Computed values

The removal of one surface atom as SiF(g) on HF-covered 4H-SiC(11-20) (0.9 HF per nm², starting from the bare surface) (1.07 nm² surface cell) was studied in r2SCAN+rVV10 (remark: not checked against measurements; an upper bound), where its ΔE$_{removal}$ at the most favorable site found, with any ligands drawn from the surface equals 9.25 eV. Within RPBE//r2SCAN+rVV10, the removal of one surface atom as GeCl2(g) on Ge(111), with one H on each top Ge atom, after adsorbing 3.2 HCl per nm² (1.25 nm² cell) (remark: not checked against measurements; a rebuilt layer, which a real surface needn't reach; an upper bound) is found to have a ΔE$_{removal}$ at the most favorable site found, with any ligands drawn from the surface of 1.47 eV. Within r2SCAN+rVV10, the removal of one surface atom as GaF(g) on F-adsorbed GaAs(110) (θ = 5.9 F/nm², initially adsorbate-free surface) (1.35 nm² surface cell) (remark: not checked against measurements; a rebuilt layer, which a real surface needn't reach; an upper bound) is found to have a ΔE$_{removal}$ at the most favorable site found, with any ligands drawn from the surface of 2.68 eV. The removal of one surface atom as GaF3(g) on OH/H-terminated GaN(10-10) (OH on every top Ga, H on every top N) with 6.1 OH nm⁻² exchanged for F (0.99 nm² surface cell) was studied in rev-vdW-DF2//r2SCAN+rVV10 (remark: not checked against measurements; an upper bound), where its ΔE$_{removal}$ at the most favorable site found, with any ligands drawn from the surface equals 6.57 eV.